GdBiSe3 (space group R3m) was studied in r2SCAN+rVV10, where its shear modulus G equals 20 GPa and its Young's modulus E equals 49 GPa. Cs2SrI4 (space group I4/mmm) was studied in r²SCAN, where its mean atomic volume equals 56.4 Å3/atom. Ag2BiO3 (010) (space group Pnn2) was studied in r²SCAN, where its surface energy equals 0.76 J/m^2. Ag2MoO4 (110) (space group Fd-3m) was studied in r2SCAN+U+rVV10, where its surface energy equals 0.65 J/m^2. ordered Sr1.875Ca0.125YTaO6 (space group I-4) was studied in r²SCAN, where its mean atomic volume equals 14.1 Å3/atom. ZnTeO4 (010) (space group P2/c) was studied in r²SCAN, where its ionization energy equals 7.91 eV. Within r²SCAN, Nb4As3 (space group Cmcm) is found to have a shear modulus G of 84 GPa and a Young's modulus E of 217 GPa. Within the study of doping limits (r2SCAN, against HSE06's band edges), Cu2ZnSnSe2S2 (space group Fmm2) is found to have an n-type doping limit below the conduction band minimum of 0.35 eV and a Fermi-level limit for hole doping, measured upward from the top of the valence band of 0.01 eV. Within the study of doping limits (r2SCAN+rVV10, against HSE06's band edges), AgCd2AlTe4 (space group I-42m) is found to have a Fermi-level limit for hole doping, measured upward from the top of the valence band of 0.37 eV and an n-type doping limit below the conduction band minimum of 0.66 eV. SrMg6In4 (space group P-6m2) was studied in PBEsol, where its shear modulus G equals 19 GPa and its Young's modulus E equals 49 GPa. Tl5Ag4Te4 (space group I4/m) was studied in r²SCAN, where its total magnetic moment per atom equals 0.00 μB/atom. Within r²SCAN, cubic ScB12 is found to have a total magnetic moment per atom of 0.00 μB/atom. CoP2O6 (space group C2/c) was studied in r2SCAN+U+rVV10, where its shear modulus G equals 42 GPa and its Young's modulus E equals 106 GPa. AsSe2 (space group C2) was studied in r2SCAN+D4, where its ρ_calc equals 4.78 g/cm^3 and its energy above the convex hull of competing phases equals 15 meV per atom. Within r²SCAN, MnIr4 (space group I4/m) is found to have an elongation ratio of the Wulff shape of 1, a Wulff shape flatness of 1, a weighted surface energy of the Wulff shape of 2.43 J/m^2, a 5 nm particle formation energy of 0.088 eV per atom and a particle sphericity from the Wulff construction of 0.91. Ba5As2O2 (space group Ima2) was studied in r2SCAN+rVV10, where its ρ_calc equals 5.04 g/cm^3, its energy above the convex hull of competing phases equals 21 meV per atom and its cohesive energy Ec equals 4.55 eV per atom.